First-principles data

* Mn7CuC2 (space group P4/mmm, no. 123): MACE-MPA-0 (machine-learned potential) minimum optical phonon frequency ω_min at the Γ point (imaginary modes negative) 21.15 cm-1
* shandite Pb2Ni3S2, under biaxial strain of -1.5% in the (0001) plane: PBE strain energy 2.656 meV/atom, direction-averaged in-plane stress σip (positive for tension) -1.452 GPa
* Sn2Si3CGe4 (space group Imm2), -1% biaxial strain in the (001) plane: vdW-DF density of states N(E) averaged over approximately EF ± 0.2 eV 0.100 states/eV per atom, strain energy 1.654 meV/atom, direction-averaged in-plane stress σip (positive for tension) -1.130 GPa
* TaWCrC (space group P-3m1): PET-OMat-S (machine-learned potential) Voigt–Reuss–Hill shear modulus 69.50 GPa, VRH Young's modulus 186.4 GPa, elastic constant C11 377.3 GPa, elastic constant C12 173.0 GPa, elastic constant C13 110.8 GPa, elastic constant C33 261.9 GPa